Calculations on AgLuZn in P-62m with SevenNet-l3i5 (machine-learned potential) (remark: doubtful: it relaxed to a cell whose proportions differ from the given one's by over 8%) yield a bulk modulus of 77 GPa.

Calculations on AlNiF<sub>6</sub> in R-3 with PET-OMat-S (machine-learned potential) (remark: doubtful: the cell is unstable against strain in DFT) yield a bulk modulus of 50 GPa.

With PET-MAD-S 1.6 (machine-learned potential), we obtain for V<sub>5</sub>W<sub>4</sub> in P-3m1 a bulk modulus of 198 GPa.

Calculations on KCdSb in P6<sub>3</sub>/mmc with DFT-PBEsol yield a bulk modulus of 24 GPa.

With DFT-PBEsol, we obtain for full-Heusler VFe<sub>2</sub>Ga a bulk modulus of 248 GPa.

Calculations on Ni6Te3Se in R3 with DFT-PBEsol yield a bulk modulus of 112 GPa.

Calculations on CuAuHgSiSe4 in I-4 with DFT-PBEsol yield a bulk modulus of 66 GPa.

Calculations on LuZrSbO<sub>6</sub> in P312 with vdW-DF2 yield a bulk modulus of 136 GPa.